Calculated properties

NbVW2 (space group P2/m)
functional: PBE
shortest center-to-vertex distance in the W coordination polyhedron: 2.700 Å
distance from tungsten to the furthest atom in its first coordination sphere: 3.219 Å